Within DFT (r2SCAN), a C–Mg defect pair (C_i–Mg_Si) in 4H-carborundum (lowest-energy configuration for each charge state) (remark: not checked against measurements) is found to have a transition level above valence band (0/-1) of 1.47 eV, a pressure coefficient of the transition level's height above the valence band (0/-1) of 2 meV/GPa and a pressure coefficient of the transition level's depth below the conduction band (0/-1) of 0 meV/GPa.
Within DD-RSH-CAM, As at an interstitial site in zircon (ZrSiO4) (remark: a lower state may be missing; this method missed its lab check) is found to have a transition level above valence band (+3/+1) of 5.00 eV, a transition level below conduction band (+3/+1) of 2.99 eV, a transition level above valence band (+1/-1) of 5.05 eV, a transition level below conduction band (+1/-1) of 2.95 eV, a transition level above valence band (-1/-3) of 6.24 eV and a transition level below conduction band (-1/-3) of 1.76 eV.